Computed values

alpha-quartz GeO2 (P3121), interstitial H, net spin 0 μB at charge +1 and 1 μB at charge 0 by r2SCAN + one-dimensional multiphonon theory with HSE06 coupling (remark: one charge is never the lowest (negative U); such values missed their lab check badly, and real capture can be far faster) -> direct multiphonon capture cross-section at 300 K (hole capture at charge 0) 1.3e-22 cm²
diamond cubic Si (Fd3̄m), Zn on a lattice site next to an O interstitial defect, net spin 1 μB at charge -1 and 0 μB at charge -2 by HSE06 + one-dimensional multiphonon theory (remark: the pair isn't bound at some charges; one vibration describes it poorly; from an extrapolated curve; other routes probably dominate; such values missed their lab check badly, and real capture can be far faster) -> direct multiphonon capture cross-section at 300 K (hole capture at charge -2) 1.1e-23 cm², direct multiphonon capture cross-section at 450 K (hole capture at charge -2) 2.3e-22 cm², direct multiphonon capture coefficient at 300 K (hole capture at charge -2) 1.7e-16 cm³/s, activation energy of the capture cross-section near 300 K (hole capture at charge -2) 0.18 eV
wurtzite ZnO (P63mc), vacancy of O next to a vacancy of Zn, net spin 1 μB at charge +1 and 0 μB at charge 0 by DD-r2SCAN + one-dimensional multiphonon theory with HSE06 coupling (remark: the carrier changes its orbital on the way; other routes probably dominate; such values missed their lab check badly, and real capture can be far faster) -> direct multiphonon capture cross-section at 300 K (electron capture at charge +1) 5.6e-21 cm²
tetragonal SrTiO₃ (I4/mcm), Rh incorporated on the Ti sublattice, net spin 3 μB at charge +2 and 2 μB at charge +1 by HSE06 + one-dimensional multiphonon theory (remark: depends on the cell's size; may include a distortion of the host itself; such values missed their lab check badly, and real capture can be far faster) -> direct multiphonon capture cross-section at 300 K (hole capture at charge +1) 1.1e-15 cm², direct multiphonon capture cross-section at 150 K (hole capture at charge +1) 1.4e-15 cm², direct multiphonon capture cross-section at 450 K (hole capture at charge +1) 8.8e-16 cm², direct multiphonon capture coefficient at 300 K (hole capture at charge +1) 7.1e-09 cm³/s, activation energy of the capture cross-section near 300 K (hole capture at charge +1) -0.01 eV
β-Ga₂O₃ (C2/m), vanadium incorporated on the Ga sublattice, on the Ga site with 6 O neighbours at a mean 2.00 Å, net spin 1 μB at charge +1 and 2 μB at charge 0 by HSE06 + one-dimensional multiphonon theory (remark: the host also self-traps holes; other routes probably dominate; such values missed their lab check badly, and real capture can be far faster) -> direct multiphonon capture cross-section at 300 K (hole capture at charge 0) 1.4e-22 cm², direct multiphonon capture cross-section at 150 K (hole capture at charge 0) 6.9e-23 cm², direct multiphonon capture cross-section at 450 K (hole capture at charge 0) 4.7e-22 cm², direct multiphonon capture coefficient at 300 K (hole capture at charge 0) 8.5e-16 cm³/s, activation energy of the capture cross-section near 300 K (hole capture at charge 0) 0.06 eV
alpha-Al₂O₃ (R3̄c), Mo incorporated on the Al sublattice, net spin 1 μB at charge -2 and 0 μB at charge -3 by DD-r2SCAN + one-dimensional multiphonon theory with HSE06 coupling (remark: depends on where the coupling is taken; such values missed their lab check badly, and real capture can be far faster) -> direct multiphonon capture cross-section at 300 K (electron capture at charge -2) 5.7e-22 cm²
cubic In₂O₃, Te incorporated on the O sublattice, net spin 0 μB at charge +2 and 1 μB at charge +1 by HSE06 + one-dimensional multiphonon theory (remark: one charge is never the lowest (negative U); from an extrapolated curve; other routes probably dominate; such values missed their lab check badly, and real capture can be far faster) -> direct multiphonon capture cross-section at 300 K (electron capture at charge +2) 1.6e-17 cm², direct multiphonon capture cross-section at 150 K (electron capture at charge +2) 9.8e-19 cm², direct multiphonon capture cross-section at 450 K (electron capture at charge +2) 4.5e-17 cm², direct multiphonon capture coefficient at 300 K (electron capture at charge +2) 3.9e-10 cm³/s, activation energy of the capture cross-section near 300 K (electron capture at charge +2) 0.08 eV
zinc-blende BN, antisite B on the N sublattice, net spin 0 μB at charge +4 and 1 μB at charge +3 by DD-r2SCAN + one-dimensional multiphonon theory with HSE06 coupling (remark: one charge is never the lowest (negative U); an unsure charge correction; the repulsion is overstated; such values missed their lab check badly, and real capture can be far faster) -> direct multiphonon capture cross-section at 300 K (hole capture at charge +3) 1.1e-23 cm²
C (Fd3̄m), Cl on a lattice site, net spin 2 μB at charge -1 and 1 μB at charge -2 by HSE06 + one-dimensional multiphonon theory (remark: the carrier changes its orbital on the way; such values missed their lab check badly, and real capture can be far faster) -> direct multiphonon capture cross-section at 300 K (electron capture at charge -1) 3.9e-19 cm², direct multiphonon capture cross-section at 150 K (electron capture at charge -1) 4.5e-20 cm², direct multiphonon capture cross-section at 450 K (electron capture at charge -1) 9.9e-19 cm², direct multiphonon capture coefficient at 300 K (electron capture at charge -1) 6.6e-12 cm³/s, activation energy of the capture cross-section near 300 K (electron capture at charge -1) 0.07 eV
MgO (Fm-3m), interstitial O, net spin 1 μB at charge +1 and 0 μB at charge 0 by DD-r2SCAN + one-dimensional multiphonon theory with HSE06 coupling (remark: from an extrapolated curve; other routes probably dominate; such values missed their lab check badly, and real capture can be far faster) -> direct multiphonon capture cross-section at 300 K (hole capture at charge 0) 5.5e-17 cm²
InGaZnO4 (P2/m), Li on Zn's site next to N on O's site, with its cations ordered, on the O site with 2 Ga + 2 Zn neighbours at a mean 2.03 Å, net spin 1 μB at charge +1 and 0 μB at charge 0 by HISS + one-dimensional multiphonon theory with HSE06 coupling (remark: one charge is never the lowest (negative U); other routes probably dominate; such values missed their lab check badly, and real capture can be far faster) -> direct multiphonon capture cross-section at 300 K (electron capture at charge +1) 1.7e-15 cm²
4H-SiC (P6₃mc), S incorporated on the C sublattice next to a N interstitial defect, on the hexagonal site of C, net spin 1 μB at charge 0 and 0 μB at charge -1, in a metastable form at charge 0 by HSE06 + one-dimensional multiphonon theory (remark: one charge is never the lowest (negative U); such values missed their lab check badly, and real capture can be far faster) -> direct multiphonon capture cross-section at 300 K (electron capture at charge 0) 1.7e-18 cm², direct multiphonon capture cross-section at 150 K (electron capture at charge 0) 1.2e-18 cm², direct multiphonon capture cross-section at 450 K (electron capture at charge 0) 3.2e-18 cm², direct multiphonon capture coefficient at 300 K (electron capture at charge 0) 3.3e-11 cm³/s, activation energy of the capture cross-section near 300 K (electron capture at charge 0) 0.03 eV
monoclinic HfO₂, Ca incorporated on the Hf sublattice next to a H interstitial defect, net spin 1 μB at charge -2 and 0 μB at charge -3, in a metastable form at charge -2 by HSE06 + one-dimensional multiphonon theory (remark: one charge is never the lowest (negative U); the pair isn't bound at some charges; depends on where the coupling is taken; such values missed their lab check badly, and real capture can be far faster) -> direct multiphonon capture cross-section at 300 K (electron capture at charge -2) 8.5e-19 cm², direct multiphonon capture cross-section at 150 K (electron capture at charge -2) 4.6e-20 cm², direct multiphonon capture cross-section at 450 K (electron capture at charge -2) 3.2e-18 cm², direct multiphonon capture coefficient at 300 K (electron capture at charge -2) 7.9e-12 cm³/s, activation energy of the capture cross-section near 300 K (electron capture at charge -2) 0.09 eV
wurtzite GaN (P63mc), Ca on Ga's site next to P on N's site, net spin 1 μB at charge +2 and 0 μB at charge +1, in a metastable form at charge +1 by DD-r2SCAN + one-dimensional multiphonon theory with HSE06 coupling (remark: it has rearranged away from the named sites; one charge is never the lowest (negative U); from an extrapolated curve; such values missed their lab check badly, and real capture can be far faster) -> direct multiphonon capture cross-section at 300 K (hole capture at charge +1) 6.1e-17 cm²
wurtzite AlN, As incorporated on the Al sublattice, net spin 1 μB at charge -1 and 0 μB at charge -2 by DD-r2SCAN + one-dimensional multiphonon theory with HSE06 coupling (remark: one charge is never the lowest (negative U); such values missed their lab check badly, and real capture can be far faster) -> direct multiphonon capture cross-section at 300 K (electron capture at charge -1) 1.3e-18 cm²
ordered Hf₀.₅Zr₀.₅O₂ (Pc), C incorporated on the O sublattice, on the O site with 2 Hf + 2 Zr neighbours at a mean 2.19 Å, net spin 1 μB at charge +3 and 0 μB at charge +2 by DD-r2SCAN + one-dimensional multiphonon theory with HSE06 coupling (remark: it has rearranged away from the named sites; other routes probably dominate; such values missed their lab check badly, and real capture can be far faster) -> direct multiphonon capture cross-section at 300 K (electron capture at charge +3) 1.6e-21 cm²
low quartz (SiO₂), B incorporated on the Si sublattice next to a Cu interstitial defect, net spin 1 μB at charge -1 and 0 μB at charge -2, in a metastable form at charge -2 by HISS + one-dimensional multiphonon theory with HSE06 coupling (remark: one charge is never the lowest (negative U); the repulsion is overstated; such values missed their lab check badly, and real capture can be far faster) -> direct multiphonon capture cross-section at 300 K (electron capture at charge -1) 3e-18 cm²
anatase TiO₂ (I4₁/amd), vanadium incorporated on the Ti sublattice, net spin 1 μB at charge 0 and 2 μB at charge -1 by r2SCAN + one-dimensional multiphonon theory with HSE06 coupling (remark: from an extrapolated curve; such values missed their lab check badly, and real capture can be far faster) -> direct multiphonon capture cross-section at 300 K (electron capture at charge 0) 8.5e-16 cm²
beta-Si3N4 (P63/m), Ge on Si's site next to interstitial H, net spin 1 μB at charge -2 and 0 μB at charge -3, in a metastable form at charge -3 by DD-r2SCAN + one-dimensional multiphonon theory with HSE06 coupling (remark: it has rearranged away from the named sites; one charge is never the lowest (negative U); the pair isn't bound at some charges; the repulsion is overstated; depends on where the coupling is taken; such values missed their lab check badly, and real capture can be far faster) -> direct multiphonon capture cross-section at 300 K (electron capture at charge -2) 4e-21 cm²
monoclinic ZrO₂ (P2₁/c), Cl incorporated on the O sublattice, on the O site with 3 Zr neighbours at a mean 2.09 Å, net spin 1 μB at charge 0 and 0 μB at charge -1 by DD-r2SCAN + one-dimensional multiphonon theory with HSE06 coupling (remark: a lower electronic state was found; near or past the s-wave limit, so it only shows fast capture; such values missed their lab check badly, and real capture can be far faster) -> direct multiphonon capture cross-section at 300 K (electron capture at charge 0) 8.3e-14 cm²
zinc-blende GaP, Nb incorporated on the Ga sublattice, net spin 2 μB at charge 0 and 1 μB at charge -1 by HISS + one-dimensional multiphonon theory with HSE06 coupling (remark: the spin is unsure; such values missed their lab check badly, and real capture can be far faster) -> direct multiphonon capture cross-section at 300 K (electron capture at charge 0) 1.2e-15 cm²
zinc-blende SiGe (F-43m), Ga on Si's site next to a vacancy of Ge, an ordered alloy, net spin 1 μB at charge 0 and 2 μB at charge -1 by HSE06 + one-dimensional multiphonon theory (remark: the same atoms are lower as another defect; the spin is unsure; the carrier changes its orbital on the way; from an extrapolated curve; other routes probably dominate; such values missed their lab check badly, and real capture can be far faster) -> direct multiphonon capture cross-section at 300 K (electron capture at charge 0) 2.9e-20 cm², direct multiphonon capture cross-section at 150 K (electron capture at charge 0) 3.6e-23 cm², direct multiphonon capture cross-section at 450 K (electron capture at charge 0) 5.7e-19 cm², direct multiphonon capture coefficient at 300 K (electron capture at charge 0) 5.9e-13 cm³/s, activation energy of the capture cross-section near 300 K (electron capture at charge 0) 0.22 eV
rutile SnO₂, Ag incorporated on the Sn sublattice, net spin 1 μB at charge 0 and 2 μB at charge -1 by DD-r2SCAN + one-dimensional multiphonon theory with HSE06 coupling (remark: such values missed their lab check badly, and real capture can be far faster) -> direct multiphonon capture cross-section at 300 K (electron capture at charge 0) 1.2e-20 cm²